Simulation summary

When a vacancy of N in wurtzite AlN [P63mc] (charge 0, spin 1/2, about Cs symmetry, nucleus: Al with 4 N at 1.88 to 1.90 Å, 5.89 Å from the atom with the most spin, mean of 2 alike) is calculated with r2SCAN on HSE06 geometries (remark: the isotropic part lacks core polarization), the ²⁷Al Fermi contact coupling A_iso is 10.8 MHz and the ²⁷Al dipolar hyperfine coupling b (A∥ = a_iso + 2b) is 1.09 MHz. We ran r2SCAN meta-GGA on regular Si-O bonding site near the all-amorphous interface of HfO2 on SiO2 (1.3 Å into the amorphous SiO2 from interface 1, total charge 0, reaction: Si-O + H2 → Si-H + H-O) (remark: one path at one site in one model; the products have a lower arrangement; not checked against measurements) and found that its reverse energy barrier is 0.94 eV and its ΔE = E_final − E_initial is 3.02 eV. We ran harmonic transition-state theory on rev-vdW-DF2 on the reaction Sc(N(CH3)2)* → Sc(CH3NCH2)* + H* on Al/Sc-terminated Al3Sc(111) (remark: this method missed its lab check on barriers) and found that its log10 k_fwd (s⁻¹) at 200 °C is 4.7, its log10 k_fwd (s⁻¹) at 300 °C is 6.2, its log10 k_fwd (s⁻¹) at 400 °C is 7.2 and its base-10 logarithm of the per-site reverse rate constant in s⁻¹ at 300 °C and unit coverages is 5.1. When the reaction [C12H28NSi]* + HfCl4 → Cl* + [C12H28NSi]HfCl3* at a full inhibitor layer of (dimethylamino)dimethyl(octyl)silane (bound by SiMe2(nOct)(NMe2) → SiC12H28N* + ½ H2; 1.3 per nm²) on bare Cu(111) surface (lateral cell area 1.48 nm², under 10 Pa of gas) is calculated with transition-state theory on rev-vdW-DF2//r2SCAN+rVV10 (remark: not checked against measurements; the product can fall back, so it assumes a further step that takes 1 s; with estimated vibrations), the log10 of the net rate per site in s⁻¹ at 150 °C, ignoring competing reactions is -19.1, the log10 of the net rate per site in s⁻¹ at 250 °C, ignoring competing reactions is -17.7 and the log10 of the net rate per site in s⁻¹ at 350 °C, ignoring competing reactions is -16.8. When the ligand transfer F* + B(CH3)3 → CH3* + BF(CH3)2, which hands CH3 to a top Hf atom (originally bonded to 6 F) on HfF4(100) (1.52 nm² cell) is calculated with HSE06-D3(BJ)//r2SCAN+rVV10 (remark: r2SCAN+rVV10 missed its lab check on barriers), the intrinsic barrier from the adsorbed state is 0.51 eV, the TS energy relative to separated reactants is 0.15 eV, the reverse activation energy from the adsorbed products is 0.21 eV and the overall activation barrier including product desorption (maximum energy increase from any state to a subsequent one) is 1.00 eV. We ran transition-state theory on HSE06-D3(BJ)//r2SCAN+rVV10 on the etch step (*N)2(*NH)SiF + H2O(g) → (*N)2SiF(OH)···*NH2 (H2O adding across the Si-N back bond (to *NH); biaxially strained by +4%) on (0001) face of beta-Si3N4 carrying 6.0 NH2 and 6.0 NH groups per square nanometer (supercell cross-section 1.62 nm²) (remark: r2SCAN+rVV10 missed its lab check on barriers) and found that its base-10 logarithm of the reaction rate in s⁻¹ per unoccupied site, starting from the gaseous reactant at 1 Torr and 25 °C is -17.4, its base-10 logarithm of the reaction rate in s⁻¹ per unoccupied site, starting from the gaseous reactant at 1 Torr and 250 °C is -9.3, its base-10 logarithm of the reaction rate in s⁻¹ per unoccupied site, starting from the gaseous reactant at 1 Torr and 600 °C is -4.9, its log10 of the rate constant in s⁻¹ for reaction from the adsorbed state at 25 °C is -14.1, its log10 of the rate constant in s⁻¹ for reaction from the adsorbed state at 250 °C is -3.6 and its log10 of the rate constant in s⁻¹ for reaction from the adsorbed state at 600 °C is 2.0. When NH3(ads) on dehydrated amorphous SiO2, 1.4 free OH per 100 Å², strained Si exposed (coverage 0.69 × 10¹⁴ cm⁻², molecular state) is calculated with r2SCAN+rVV10 (remark: one small patch, and a learned potential made the glass; the surface is metastable, as it has a lower form), the surface deformation energy is 0.91 eV, the molecular deformation energy on adsorption is 0.01 eV, the interaction energy (E_int) of the distorted fragments, adsorbate and surface is -2.50 eV, the E_ads,nl (nonlocal dispersion part of the adsorption energy) is -0.12 eV, the adsorption ΔZPE is 0.16 eV and the maximum adsorbate vibrational wavenumber (harmonic approximation) is 3564 1/cm. We ran rev-vdW-DF2//r2SCAN+rVV10 on the etch step (*Si)Si(OH)3 + H2O(g) + H2O(g) → *SiH + H2O(g) + Si(OH)4(g) (H2O breaking the last Si-Si back bond, with a second H2O as the proton's relay; once the site has reacted with 2 H2O) on Si0.5Ge0.5(100)-(2×1), with one H on each dimer atom (at the Si that starts bonded to O at 1.63, O at 1.64, O at 1.65 and Si at 2.36 Å, whose 2.36 Å bond breaks, 1.22 nm² cell) (remark: r2SCAN+rVV10 missed its lab check on barriers; may include the relief of strain in an etched pit; one random arrangement of the alloy) and found that its reverse activation energy relative to the adsorbed products is 1.77 eV. We ran HSE06+rVV10 on r2SCAN+rVV10 geometries on Ga adatom on free-standing single-layer hexagonal BN with a four-atom vacancy (one N plus its three nearest neighbours) and 6 O-substituted rim atoms (remark: not checked against measurements) and found that its penetration barrier through the sheet from the landing site is 0.38 eV. When the W_Ir defect 1.8 Å below the Ir(100) surface is calculated with rev-vdW-DF2 (remark: the real surface reconstructs, unlike this one), the vertical offset of W above the highest atoms of the clean substrate is -1.75 Å, the deviation of the tungsten atom from the regular lattice position is 0.08 Å, the nearest-neighbor W–Ir distance is 2.61 Å, the Bader charge of the tungsten atom is 1.25 e and the maximum host-atom displacement Δr_max is 0.02 Å. When a regular O atom near the interface of amorphous SiO2 on amorphous InGaZnO4 (6.3 Å into the amorphous InGaZnO4 from interface 2, total charge +1, reaction: O-H → H on another O, sought towards the channel's middle) is calculated with HSE06 hybrid DFT (remark: one path at one site in one model; not checked against measurements), the forward reaction barrier is 0.10 eV, the reverse energy barrier is 0.05 eV and the ΔE = E_final − E_initial is 0.05 eV. We ran r2SCAN ΔSCF on r2SCAN+rVV10 geometries on a surface O atom (bonded to 2 Zr, and to Si of the adsorbate; 0.2 Å above the adsorbate-free surface's top heavy atom) beside reacted Si2Cl6 (split into Cl4Si2 (on O and Zr) and 2 × Cl (on Zr)) on clean monoclinic ZrO2(-111) surface (at a coverage of 0.75/nm²) (remark: its lab check passed, but had no case like this; other products may be lower) and found that its O 1s BE (vs. E_vac of the adsorbate-free surface, one-point calibration to experiment) is 536.55 eV, its ΔEB(O 1s) relative to the substrate line is 1.40 eV, its initial-state part of BE(O 1s) − BE(substrate O 1s) is 0.72 eV and its screening component of the substrate-referenced oxygen 1s binding-energy shift is 0.68 eV. We ran optB88-vdW//rev-vdW-DF2 on dissociation of adsorbed cyclo[CCH2CH2CHCHCH2CH2CH] into cyclo[CCH2CH2CHCHCHCH2CH]* and H* on Rh(211) (remark: the same calculation in rev-vdW-DF2 missed its lab check) and found that its Ea from the adsorbed reactant is 0.49 eV. When interstitial Cu in rutile SnO2 [P42/mnm] is calculated with HSE06 hybrid DFT (remark: a lower state may be missing; less sure for a partly filled d or f shell; the host's gap may be too narrow; this method missed its lab check), the trap level Et − Ev (2+/+) is 2.30 eV and the trap depth Ec − Et (2+/+) is 0.56 eV. When a C atom (in C2H5O3Zn; bonded to 2 H, C and Zn) of the adsorbed product of the step O-ZnEt* + O3 → O-Zn(CH2CH2-OOOH)* (earlier: ZnEt2 binds at O-H and loses Et as C2H6) on hydroxyl-terminated wurtzite ZnO(0001) with bridging OH at a surface density of 5.6 nm⁻² (at a coverage of 0.92/nm²) is calculated with r2SCAN ΔSCF on r2SCAN+rVV10 geometries (remark: not checked against measurements; the slab has an unscreened polarization field; the product may have lower forms), the core-level C 1s binding-energy shift (relative to C bonded to 2 H, C and Zn in gaseous ZnEt2) is -2.08 eV, the initial-state part of the C 1s shift (relative to C bonded to 2 H, C and Zn in gaseous ZnEt2) is -0.97 eV and the final-state (screening) part of the C 1s shift (relative to C bonded to 2 H, C and Zn in gaseous ZnEt2) is -1.11 eV. We ran HSE06 on r2SCAN geometries on an O atom (bonded to 1 In, 1 Ga and 1 Zn; 3.98 Å from the defect) at an O vacancy holding one H (charge -1; as H on metal; the missing O was bonded to 1 Ga and 2 Zn; nearest metals Ga at 1.5 Å, Zn at 1.7 Å, Zn at 1.8 Å, Zn at 2.7 Å and Ga at 3.3 Å) in amorphous In-Ga-Zn oxide (In:Ga:Zn = 1:3:6) (remark: such values missed their lab check; a learned potential made the glass; metals trap two of the electrons, and in HSE06 such forms are almost never as stable as charge +1) and found that its ¹⁷O quadrupole coupling constant (C_Q) is 5.56 MHz. We ran r2SCAN+rVV10 on Mg,O-codoped wurtzite Al0.67Sc0.33N with 4.17% of the cation sites occupied by Mg and 4.17% of the anion sites by O (relaxed lattice parameters and positions (zero stress), one Al30Sc16Mg2N46O2 SQS, no configurational averaging) and found that its cell volume per cation is 23.09 Å³, its ratio of the c to the a lattice parameter is 1.512 and its mean wurtzite u value is 0.3995. When tetragonal tungsten silicide is calculated with r2SCAN+rVV10//rev-vdW-DF2, the ΔHf is -0.33 eV atom⁻¹. In the lab, it shows a formation enthalpy of -94.1 kJ/mol (298 K). When the gas-phase reaction Zr(NMe2)(OH)3 → Zr(NMe2)(OH)2 + OH is calculated with CCSD(T)//PBE0-D3(BJ) (remark: not checked against measurements), the bond dissociation enthalpy (BDE) at 298 K is 514.9 kJ mol⁻¹. When a Zn atom (bonded to 5 O; 3.00 Å from the defect) at interstitial H (charge -1; as H on metal; nearest metals Zn at 1.6 Å, In at 2.0 Å, Zn at 3.0 Å, Ga at 3.1 Å and Zn at 3.2 Å) in amorphous multicomponent oxide with In, Ga and Zn cations in a mole ratio of 5:1:6 is calculated with LAK on r2SCAN geometries (remark: such values missed their lab check; a learned potential made the glass; usually not the lowest form at this charge), the ⁶⁷Zn quadrupole coupling constant (C_Q) is -12.9 MHz. When an O atom (neighbours Ga at 1.86 Å (which has 4 O), Zn at 2.05 Å (5 O), Ga at 2.06 Å (3 O), In at 2.36 Å (5 O); 2.63 Å from the defect) at an O vacancy (charge 0; the missing O was bonded to 2 In, 1 Ga and 1 Zn; nearest metals Ga at 1.5 Å, Zn at 2.2 Å, In at 2.3 Å, In at 2.8 Å and Ga at 3.3 Å) in amorphous InGaZnO4 (cooled at 270 K/ps) is calculated with r2SCAN meta-GGA (remark: not checked against measurements; a learned potential made the glass; with the core hole its sign may differ), the ΔEB(O 1s, initial state) with respect to the pristine-film O average is 0.30 eV and the initial-state O 1s core-level binding energy shift relative to the same atom in the defect-free structure is 0.86 eV. When V_O near the interface of orthorhombic Hf0.5Zr0.5O2 with its (100) face on amorphous SiO2 (1.8 Å into the amorphous SiO2 from interface 1, total charge 0, reaction: Si-Si + a free H atom → Si• + H-Si, or a bridge of H) is calculated with RPBE (remark: one path at one site in one model; an end point may not be fully relaxed; may include a change elsewhere in the stack; not checked against measurements), the energy of the initial state relative to the neutral site alone and a free H atom is 0.20 eV. We ran LAK on r2SCAN geometries on an O atom (neighbours Ga at 1.92 Å (which has 3 O), Ga at 1.97 Å (5 O), Zn at 2.01 Å (4 O), Zn at 2.08 Å (5 O); 3.18 Å from the defect) at an O vacancy (charge +1; the missing O was bonded to 1 Ga and 3 Zn; nearest metals Ga at 1.9 Å, Zn at 2.5 Å, Zn at 2.6 Å, Zn at 2.7 Å and Ga at 3.6 Å) in a-GaZnO (Ga:Zn = 1:1) (remark: a learned potential made the glass; this form is never the stable one in HSE06) and found that its s-like net spin within the atom's PAW radius is 0.007 electrons and its p-orbital spin population in the atom's PAW sphere is 0.055 electrons. We ran TASK on V_O near the interface of orthorhombic Hf0.5Zr0.5O2 with its (100) face on amorphous Al2O3 (0.0 Å deep in the a-Al2O3 layer measured from interface 1, bonded to 2 Al, 1 Hf and 1 Zr) (remark: one site in one model; the glass itself may hold the carrier; the same calculation in HSE06 missed its lab check) and found that its trap energy above the o-Hf0.5Zr0.5O2 valence band maximum, 0/-1 transition is 4.94 eV.